{"formula": "wurtzite-type Ga0.75Sc0.25N with aluminum substituted on 8.33% of the cation sites", "case": "stress-free, Ga32Sc12Al4N48 SQS supercell, one configuration", "xc": "r2SCAN+rVV10", "unit-cell parameter a [Å]": 3.262, "c-axis lattice parameter [Å]": 5.171}
{"formula": "rutile TiO2 with 1 Mg for Ti and 1 O vacancy in 8 formula units", "case": "lowest arrangement found, (110) film at -2% biaxial strain, space group Cm, the ideal rutile cell's axes a ≤ b", "xc": "r2SCAN+rVV10", "remark": "not checked against measurements; for one orientation of the dopants", "cell parameter a [Å]": 4.586, "b [Å]": 4.586, "c-axis lattice constant [Å]": 2.923, "V per formula unit [Å³]": 30.68, "max. cell-angle deviation from 90° [°]": 3.4}